Computed values

When the gas-phase dissociative electron attachment e⁻ + AlMe2(OSiMe3) → AlMe2⁻ + OSiMe3 is calculated with B2GP-PLYP-D3(BJ)//ωB97X-D3(BJ) (remark: not checked against measurements), the thermochemical threshold at 0 K is 5.14 eV.
When interstitial Ir in alpha-quartz SiO2 (P3221) (in its lowest form at each charge) is calculated with DD-r2SCAN (remark: the supercell may bias an open shell's anisotropy; not checked against measurements), the slope of defect formation energy vs. (001) biaxial tensile strain, charge state +2, Fermi level at VBM is -64 meV/%, the lowest slope of formation energy vs. tensile strain among defect orientations, uniaxial stress along [100], charge +2, Fermi level at the valence band maximum is -60 meV/% and the formation energy change per unit tensile strain under [100] uniaxial stress, highest value over orientations, q = +2, EF at the valence band maximum is -11 meV/%.
We ran harmonic transition-state theory on r2SCAN+rVV10//rev-vdW-DF2 on the reaction SiHCH3* → CH3* + SiH* on Si-terminated Mo3Si(110) (remark: the same calculation in rev-vdW-DF2 missed its lab check on barriers) and found that its log10 of the rate constant of the forward reaction in s⁻¹ at 200 °C is -0.9, its log10 of the rate constant of the forward reaction in s⁻¹ at 300 °C is 1.4, its log10 of the rate constant of the forward reaction in s⁻¹ at 400 °C is 3.1 and its lg(k_rev/s⁻¹) at 300 °C, site-normalised, unit coverages is 4.0.
When Hf4CuP (P4/mcc) (crystal structure from r2SCAN) is calculated with DFT-HSE06, the average carrier speed at the Fermi level is 4.15 ×10⁵ m/s.